DFT results

Ta3Nb3AsP5 [Cm, no. 8], ε_[001] = -3.6%, uniaxial by DFT-PBEsol -> a-axis length 11.91 Å, lattice parameter b 3.383 Å, c-axis length 9.641 Å, ρ 9.336 g cm⁻³, mean NN distance 2.503 Å, shortest bond length from Nb to its first coordination sphere 2.481 Å
ordered Pt2Si0.5Ge2.5 [Imm2, no. 44] by LAK (remark: doubtful: it includes the strain energy of another functional's geometry) -> enthalpy of formation -0.1 eV/atom